Computed values

bare, unpassivated NiSi(010) (space group No. 62, Pnma setting, b shortest), surface Ni atom (bonded to 5 Si, and to Ni of the adsorbate; 0.1 Å below the adsorbate-free surface's top heavy atom) beside reacted Ni(CO)4 (split into C3NiO3 (on Ni and Si) and CO (on Ni)), surface coverage 0.89 nm⁻² / r2SCAN ΔSCF on r2SCAN+rVV10 geometries (remark: its lab check passed, but had no case like this; the thin slab distorts; the surface is metastable, as it has a lower form; other products may be lower) / core-level Ni 2p3/2 binding-energy shift (relative to the substrate's own line): -0.73 eV / initial-state part of the Ni 2p3/2 shift (relative to the substrate's own line): -0.61 eV / final-state (screening) part of the Ni 2p3/2 shift (relative to the substrate's own line): -0.12 eV